First-principles data

F diffusion along the Σ11 (332)[1-10] symmetric tilt grain boundary in bcc W by DFT-PBEsol (remark: the same calculation in r2SCAN missed its lab check) -> energy of substitutional F above the most favourable F configuration there 0.89 eV, energy of the F interstitial relative to the lowest-energy F configuration there 0.00 eV